Simulation summary

* As3 Cs1 Mn4 (space group P4/mmm, no. 123): r2SCAN+rVV10 net magnetic moment μ 0.00 Bohr magnetons per atom
* Ba1 Bi1 K1 Te1 (space group P21/m, no. 11): r2SCAN+rVV10 net magnetic moment μ 0.00 Bohr magnetons per atom